DFT results

compound & symmetry & theory & remark & result \\
\hline
ScPt5Sb & P4/mmm & rMS-RPBEl & - & density of states N(E) averaged over approximately EF ± 0.2 eV 0.169 states/eV per atom \\
Ag₃In₂ intermetallic & P3̄m1 & RPA@r²SCAN & doubtful: it includes the strain energy of another functional's geometry & formation energy per atom 0.00 eV per atom \\
RbBaP (rubidium barium phosphide) & F4̄3m & LDA & - & electron band mass 0.25 m_e \\
SnPb5O8 & P-1 & rev-vdW-DF2 & - & formation energy per atom -1.30 eV per atom \\